DFT results

Compound & Symmetry & Method & Result \\
\hline
cubic Hf-Fe compound HfFe & Pm$\bar{3}$m & DFT-r2SCAN & average Bader volume per Hf atom 13.8 Å^3; average Bader volume per Fe atom 17.0 Å^3 \\
C6H6ClNO2 & P21/m & r2SCAN+rVV10 & average Bader volume per C atom 9.6 Å^3; average Bader volume per H atom 4.5 Å^3; average Bader volume per O atom 17.7 Å^3; average Bader volume per N atom 12.7 Å^3; average Bader volume per Cl atom 33.8 Å^3 \\
orthorhombic scandium hafnium copper silicide Sc$_{2}$HfCu$_{4}$Si$_{4}$ & Immm & DFT-r2SCAN & average Bader volume per Sc atom 10.5 Å^3; average Bader volume per Hf atom 14.8 Å^3; average Bader volume per Cu atom 13.5 Å^3; average Bader volume per Si atom 18.0 Å^3 \\
tetragonal strontium aluminum tantalum oxide Sr$_{2}$AlTaO$_{6}$ & P4/mmm & DFT-r2SCAN & average Bader volume per Sr atom 15.5 Å^3; average Bader volume per Al atom 3.3 Å^3; average Bader volume per Ta atom 8.6 Å^3; average Bader volume per O atom 12.9 Å^3 \\
Ni2CoS3 & P3m1 & DFT-r2SCAN & average Bader volume per Ni atom 12.0 Å^3; average Bader volume per Co atom 12.1 Å^3; average Bader volume per S atom 20.8 Å^3 \\
monoclinic silver bismuth oxide AgBi$_{3}$O$_{6}$ & P2$_{1}$/c & DFT-r2SCAN & average Bader volume per Ag atom 17.9 Å^3; average Bader volume per Bi atom 16.4 Å^3; average Bader volume per O atom 13.5 Å^3 \\
NdIrIn2 & Cmcm & DFT-r2SCAN & average Bader volume per Nd atom 20.8 Å^3; average Bader volume per Ir atom 26.0 Å^3; average Bader volume per In atom 22.2 Å^3 \\
Na2Ti3O7-type Li$_{2}$Ti$_{3}$O$_{7}$ & - & DFT-r2SCAN & average Bader volume per Li atom 3.2 Å^3; average Bader volume per Ti atom 7.0 Å^3; average Bader volume per O atom 14.7 Å^3 \\
tetragonal copper tin telluride Cu$_{2}$SnTe$_{4}$ & I$\bar{4}$2m & r2SCAN+rVV10 & average Bader volume per Cu atom 16.2 Å^3; average Bader volume per Sn atom 25.5 Å^3; average Bader volume per Te atom 35.5 Å^3 \\
tetragonal Mn-Ru-Ir compound MnRuIr$_{2}$ & I4/mmm & DFT-r2SCAN & average Bader volume per Mn atom 9.2 Å^3; average Bader volume per Ru atom 13.7 Å^3; average Bader volume per Ir atom 16.1 Å^3 \\
orthorhombic CsLuZnTe$_{2}$Se & Cmcm & r2SCAN+rVV10 & average Bader volume per Cs atom 37.3 Å^3; average Bader volume per Lu atom 15.3 Å^3; average Bader volume per Zn atom 15.2 Å^3; average Bader volume per Te atom 45.5 Å^3; average Bader volume per Se atom 33.7 Å^3 \\
tetragonal Cr-Pd-Ag compound CrPd$_{6}$Ag & P4/mmm & DFT-r2SCAN & average Bader volume per Cr atom 10.5 Å^3; average Bader volume per Pd atom 15.9 Å^3; average Bader volume per Ag atom 15.0 Å^3 \\
monoclinic Hf-Co-Pt compound Hf$_{8}$Co$_{2}$Pt & C2/m & DFT-r2SCAN & average Bader volume per Hf atom 17.6 Å^3; average Bader volume per Co atom 21.3 Å^3; average Bader volume per Pt atom 29.9 Å^3 \\
tetragonal Ba-Au-Al compound Ba$_{2}$AuAl$_{7}$ & P4mm & DFT-r2SCAN & average Bader volume per Ba atom 26.2 Å^3; average Bader volume per Au atom 35.9 Å^3; average Bader volume per Al atom 20.6 Å^3 \\
NiFe3Sn2(PO4)6 & R3 & r2SCAN+U & average Bader volume per Ni atom 8.9 Å^3; average Bader volume per Fe atom 8.4 Å^3; average Bader volume per Sn atom 10.9 Å^3; average Bader volume per P atom 2.8 Å^3; average Bader volume per O atom 15.0 Å^3 \\
orthorhombic Li(NH$_{3}$)I & Cmc2$_{1}$ & r2SCAN+rVV10 & average Bader volume per Li atom 3.9 Å^3; average Bader volume per N atom 19.4 Å^3; average Bader volume per H atom 4.4 Å^3; average Bader volume per I atom 57.6 Å^3 \\
tetragonal Ru-Nb-Ga compound Ru$_{2}$NbGa & P4/mmm & DFT-r2SCAN & average Bader volume per Ru atom 17.2 Å^3; average Bader volume per Nb atom 12.3 Å^3; average Bader volume per Ga atom 11.9 Å^3 \\
hexagonal La$_{2}$B$_{3}$Cl & P$\bar{6}$m2 & DFT-r2SCAN & average Bader volume per La atom 23.9 Å^3; average Bader volume per B atom 10.9 Å^3; average Bader volume per Cl atom 28.4 Å^3 \\
monoclinic ordered YGa$_{1.5}$Al$_{0.5}$ & Cm & DFT-r2SCAN & average Bader volume per Y atom 16.8 Å^3; average Bader volume per Ga atom 23.9 Å^3; average Bader volume per Al atom 16.5 Å^3 \\
orthorhombic Fe-Co-Ir compound FeCoIr$_{4}$ & Cmc2$_{1}$ & DFT-r2SCAN & average Bader volume per Fe atom 9.7 Å^3; average Bader volume per Co atom 10.2 Å^3; average Bader volume per Ir atom 15.2 Å^3 \\
triclinic ZnIn$_{2}$TeS$_{3}$ & P1 & r2SCAN+rVV10 & average Bader volume per Zn atom 14.3 Å^3; average Bader volume per In atom 20.1 Å^3; average Bader volume per Te atom 38.7 Å^3; average Bader volume per S atom 30.0 Å^3 \\
monoclinic Ag-Al compound Ag$_{5}$Al$_{2}$ & C2/m & DFT-r2SCAN & average Bader volume per Ag atom 18.5 Å^3; average Bader volume per Al atom 11.8 Å^3 \\
monoclinic cesium gallium bromide Cs$_{5}$GaBr$_{6}$ & C2/m & r2SCAN+rVV10 & average Bader volume per Cs atom 40.5 Å^3; average Bader volume per Ga atom 28.0 Å^3; average Bader volume per Br atom 46.5 Å^3 \\
monoclinic Co$_{3}$V(PO$_{4}$)$_{4}$ & Pm & r2SCAN+U & average Bader volume per Co atom 8.5 Å^3; average Bader volume per V atom 7.2 Å^3; average Bader volume per P atom 2.8 Å^3; average Bader volume per O atom 14.1 Å^3 \\
hexagonal Y-Mg-Ag compound YMg$_{6}$Ag$_{4}$ & P$\bar{6}$m2 & DFT-r2SCAN & average Bader volume per Y atom 20.6 Å^3; average Bader volume per Mg atom 7.8 Å^3; average Bader volume per Ag atom 40.5 Å^3 \\
monoclinic C$_{16}$H$_{16}$N$_{6}$ & P2$_{1}$/c & r2SCAN+rVV10 & average Bader volume per C atom 8.6 Å^3; average Bader volume per H atom 6.4 Å^3; average Bader volume per N atom 13.7 Å^3 \\
hexagonal strontium palladium arsenide SrPdAs & P6$_{3}$/mmc & DFT-r2SCAN & average Bader volume per Sr atom 19.1 Å^3; average Bader volume per Pd atom 24.6 Å^3; average Bader volume per As atom 27.5 Å^3 \\
cubic Fe-Rh-Cu compound FeRh$_{2}$Cu & Fm$\bar{3}$m & DFT-r2SCAN & average Bader volume per Fe atom 10.0 Å^3; average Bader volume per Rh atom 15.7 Å^3; average Bader volume per Cu atom 10.5 Å^3 \\
triclinic C$_{10}$H$_{8}$F$_{3}$NO & P$\bar{1}$ & r2SCAN+rVV10 & average Bader volume per C atom 8.8 Å^3; average Bader volume per H atom 6.2 Å^3; average Bader volume per O atom 17.6 Å^3; average Bader volume per N atom 11.2 Å^3; average Bader volume per F atom 14.9 Å^3 \\
hexagonal UHSe & P$\bar{6}$m2 & DFT-r2SCAN & average Bader volume per U atom 20.4 Å^3; average Bader volume per H atom 7.3 Å^3; average Bader volume per Se atom 26.8 Å^3 \\
triclinic C$_{26}$H$_{34}$N$_{2}$O$_{4}$ & P1 & r2SCAN+rVV10 & average Bader volume per C atom 9.6 Å^3; average Bader volume per H atom 6.7 Å^3; average Bader volume per O atom 13.7 Å^3; average Bader volume per N atom 9.3 Å^3 \\
monoclinic chromium titanium fluoride CrTi$_{2}$F$_{9}$ & C2 & r2SCAN+U & average Bader volume per Cr atom 7.5 Å^3; average Bader volume per Ti atom 8.0 Å^3; average Bader volume per F atom 15.5 Å^3 \\